Computed values

Formula; Symmetry; Method; Result
monoclinic Ge5As4P25; C2; r²SCAN+rVV10; "calculated density 3.27 g/cm³; formation energy ΔE_cp relative to the most competing phases 13 meV per atom; cohesive energy E_c 3.57 eV/atom"
orthorhombic CsKHg2Cd4Te7; Cmm2; hybrid DFT (HSE06); "calculated direct gap E_g^dir 1.70 eV; calculated band gap including spin-orbit coupling 1.52 eV; calculated density 5.67 g/cm³; formation energy ΔE_cp relative to the most competing phases 18 meV per atom"